## triclinic BaNbF6 in P-1
r2SCAN results
Pugh's ductility index (B/G): 1.84
longitudinal wave velocity: 3.83 km/s
transverse sound velocity: 2.15 km/s
Debye-averaged speed of sound: 2.39 km/s
Debye temperature (Θ_D): 291 K
theoretical minimum κ_L: 0.75 W/(m·K)